crystal	case	theory	remark	thermochemical reaction threshold ΔE(0 K) [eV]
the gas-phase dissociative electron attachment e⁻ + OsCp → Os⁻ + Cp	-	r2SCAN-D4//ωB97X-D3(BJ)	not checked against measurements; a structure keeps a stray imaginary mode	2.33
NH₂⁺ + Ti(NH₂)₃ + 2e⁻ fragmentation channel of gas-phase Ti(NH₂)₄ under electron impact	-	r2SCAN-D4//ωB97X-D3(BJ)	not checked against measurements	14.73
the gas-phase ion-pair formation e⁻ + SnCl2(OMe) → SnCl2⁻ + OCH3⁺ (rearranged) + e⁻	-	r2SCAN-D4//ωB97X-D3(BJ)	not checked against measurements	7.11
gas-phase dissociative ionization e⁻ + Ta(tBu)F4 → Ta(tBu)F3 + F⁺ + 2 e⁻	-	PBE0-D3(BJ)//ωB97X-D3(BJ)	not checked against measurements	23.38
gas-phase ion-pair formation e⁻ + SnH2(NMe2)2 → SnH(NMe2)2⁺ + H⁻ + e⁻	-	ωB97M-V//ωB97X-D3(BJ)	not checked against measurements	8.54
gas-phase EI fragmentation VO₂Cl + e⁻ → [VOCl]⁺ + O + 2e⁻	-	r2SCAN-D4//ωB97X-D3(BJ)	not checked against measurements; an electronic state is unsure	14.43
dipolar dissociation (DD) channel e⁻ + CoCl₂(NH₃) → Cl⁻ + [CoCl(NH₃)]⁺ + e⁻ (gas phase)	-	ωB97M-V//ωB97X-D3(BJ)	not checked against measurements	7.47
dipolar dissociation (DD) channel e⁻ + TiCl₂(NH₃) → Cl⁻ + [TiCl(NH₃)]⁺ + e⁻ (gas phase)	-	CCSD(T)//ωB97X-D3(BJ)	not checked against measurements	7.57
dipolar dissociation (DD) channel e⁻ + Ge(GeH₃)Cl₃ → Cl⁻ + [Ge(GeH₃)Cl₂]⁺ + e⁻ (gas phase)	-	r2SCAN-D4//ωB97X-D3(BJ)	not checked against measurements	7.79
gas-phase EI fragmentation pathway CH₂FCHF₂ + e⁻ → [CHF₂]⁺ + CH₂F + 2e⁻	parent molecule: 1,1,2-trifluoroethane	CCSD(T)//ωB97X-D3(BJ)	-	12.68
ionizing collision of an electron with a free MgI(OH) molecule producing Mg(OH) + I⁺ + 2e	-	r2SCAN-D4//ωB97X-D3(BJ)	not checked against measurements	13.79
gas-phase dissociative ionization e⁻ + AlMeI2 → AlI2 + CH3⁺ + 2 e⁻	-	r2SCAN-D4//ωB97X-D3(BJ)	not checked against measurements	13.27
gas-phase EI fragmentation RuO₂I₂ + e⁻ → [RuOI₂]⁺ + O + 2e⁻	-	CCSD(T)//ωB97X-D3(BJ)	not checked against measurements; some of this molecule's thresholds have a large triples correction	13.05
the gas-phase dissociative ionization e⁻ + VO(OH)2 → VO(OH) + OH⁺ + 2 e⁻	-	r2SCAN-D4//ωB97X-D3(BJ)	not checked against measurements	18.10
dipolar dissociation (DD) channel e⁻ + WOF → O⁻ + [WF]⁺ + e⁻ (gas phase)	-	CCSD(T)//ωB97X-D3(BJ)	not checked against measurements	14.40
electron attachment to an isolated LaH₂(OH) molecule with dissociation into neutral LaH₂ and the OH⁻ anion	-	ωB97M-V//ωB97X-D3(BJ)	not checked against measurements	3.82
gas-phase dissociative electron attachment e⁻ + Ge(OH)(Me-amd) → Ge(OH)⁻ + Me-amd	Me-amd: N,N'-dimethylacetamidinato	ωB97M-V//ωB97X-D3(BJ)	not checked against measurements	3.10
the gas-phase dissociative ionization e⁻ + Sn(NEtMe) → Sn + NEtMe⁺ (rearranged) + 2 e⁻	-	CCSD(T)//ωB97X-D3(BJ)	not checked against measurements; an atom's spin-orbit lowering may be too small	7.78
gas-phase EI fragmentation SiH₃(NC₄H₈) + e⁻ → [SiH₂(NC₄H₈)]⁺ + H + 2e⁻	ligand: pyrrolidino	CCSD(T)//ωB97X-D3(BJ)	not checked against measurements	9.89
gas-phase dissociative electron attachment e⁻ + NtBu → tBu⁻ + N	parent molecule: tert-butylnitrene	ωB97M-V//ωB97X-D3(BJ)	not checked against measurements	3.25
dipolar dissociation (DD) channel e⁻ + IrClBr₃ → Br⁻ + [IrClBr₂]⁺ + e⁻ (gas phase)	-	r2SCAN-D4//ωB97X-D3(BJ)	not checked against measurements; a ground state's spin is unsure	7.63
CF₃⁺ + CF₃CFC(O)CF₃ + 2e⁻ fragmentation channel of gas-phase C₅F₁₀O under electron impact	parent molecule: perfluoro(3-methyl-2-butanone)	r2SCAN-D4//ωB97X-D3(BJ)	-	12.10
ionizing collision of an electron with a free BF₂(NH₂) molecule producing BF(NH₂) + F⁺ + 2e	-	B2GP-PLYP-D3(BJ)//ωB97X-D3(BJ)	not checked against measurements	24.62
the gas-phase dissociative ionization e⁻ + (CH2SiH3)2 → SiH3CH2CH2⁺ + SiH3 + 2 e⁻	parent molecule: 1,4-disilabutane	ωB97M-V//ωB97X-D3(BJ)	not checked against measurements	10.50